{"formula": "La3ScSn12", "sg": "P4/mmm", "case": "neutral La-site vacancy (site 1 of 2), 32-atom simulation cell", "xc": "r2SCAN", "mean outward shift of the defect site's first shell of neighbours [Å]": -0.150, "largest shift of a host atom [Å]": 0.226}
{"formula": "Hg4S2SeTe", "sg": "I-42m", "case": "neutral Te-site vacancy, 32-atom simulation cell", "xc": "PBEsol", "mean outward shift of the defect site's first shell of neighbours [Å]": -0.168, "largest shift of a host atom [Å]": 0.976}
{"formula": "AuGaTe2", "sg": "P1", "case": "neutral Te-site vacancy (site 4 of 4), 32-atom simulation cell", "xc": "rVV10", "mean outward shift of the defect site's first shell of neighbours [Å]": -0.016, "largest shift of a host atom [Å]": 1.000}
{"formula": "Ru3CoRh2Al6", "sg": "Cmmm", "case": "neutral Ru vacancy (site 2 of 2), 36-atom cell", "xc": "r2SCAN", "mean outward shift of the defect site's first shell of neighbours [Å]": -0.033, "largest shift of a host atom [Å]": 0.037}
{"formula": "LiAg3Br4", "sg": "I-42m", "case": "neutral Li vacancy, 32-atom cell", "xc": "r2SCAN", "mean outward shift of the defect site's first shell of neighbours [Å]": -0.064, "largest shift of a host atom [Å]": 0.108}
{"formula": "Mg2Pt5Au", "sg": "Pbam", "case": "neutral Au vacancy, 32-atom cell", "xc": "r2SCAN", "mean outward shift of the defect site's first shell of neighbours [Å]": -0.066, "largest shift of a host atom [Å]": 0.183}
{"formula": "Pt4CuAl7", "sg": "R3m", "case": "neutral Pt-site vacancy (site 3 of 4), 48-atom simulation cell", "xc": "r2SCAN", "mean outward shift of the defect site's first shell of neighbours [Å]": -0.052, "largest shift of a host atom [Å]": 0.382}
{"formula": "W3MoS6Se2", "sg": "P-6m2", "case": "neutral antisite W on the Se sublattice, 36-atom simulation cell", "xc": "r2SCAN+rVV10", "mean outward shift of the defect site's first shell of neighbours [Å]": -0.138, "largest shift of a host atom [Å]": 0.143}
{"formula": "CsNaHgS2", "sg": "C2/m", "case": "neutral Na-site vacancy, 30-atom simulation cell", "xc": "r2SCAN", "mean outward shift of the defect site's first shell of neighbours [Å]": 0.153, "largest shift of a host atom [Å]": 0.251}
{"formula": "Nb2MoRu", "sg": "P4/mmm", "case": "neutral antisite Ru on the Mo sublattice, 32-atom simulation cell", "xc": "r2SCAN", "mean outward shift of the defect site's first shell of neighbours [Å]": 0.009, "largest shift of a host atom [Å]": 0.025}
{"formula": "NaZnSeH", "sg": "R-3m", "case": "neutral Se-site vacancy, 32-atom simulation cell", "xc": "r2SCAN", "mean outward shift of the defect site's first shell of neighbours [Å]": -0.367, "largest shift of a host atom [Å]": 0.371}
{"formula": "ordered RuGe0.5Sn0.5", "sg": "P4/mmm", "case": "neutral Sn-site vacancy, 32-atom simulation cell", "xc": "r2SCAN", "remark": "doubtful: the result may have an error that comes from the set-up or the analysis", "mean outward shift of the defect site's first shell of neighbours [Å]": -0.016}